DFT results

* Ag1 Pd1 Zn2 (space group Fm-3m, No. 225), (110) surface: RPBE E_ads(O) from RPBE 0.81 eV, RPBE-calculated adsorption energy E_ads for CO -0.58 eV, E_ads(O) − E_ads(CO) (RPBE) 1.39 eV
* Cu3SnS4 (space group P-43m): DFT (r2SCAN) magnetization M 0.0 μ_B/atom
* Ge1 Mg1 S3 (space group Cc, No. 9): DFT (r2SCAN) V/N 22 Å³ per atom
* Cu1 Sc1 Sr1 Te3 (space group Cmcm, No. 63): r²SCAN+rVV10 minimum site-exchange energy of two unlike atoms 1.85 eV
* BaZn2S3 (space group Cmcm): DFT (r2SCAN) density ρ 4.24 g/cm3, E_hull (compound itself excluded from the hull) 113 meV per atom, cohesive energy per atom 3.66 eV per atom
* Cd3ZnS4 (space group I-42m): HSE06+D3 V/N 23 Å³ per atom
* SiO2: α-quartz with 3 O added, in charge state −2, structure dc149e: DFT (r2SCAN) total energy change from the initial state -1.07 eV
* Al1 B2 N3 (space group P-62m, No. 189): HSE06+D3 theoretical band-gap energy 4.0 eV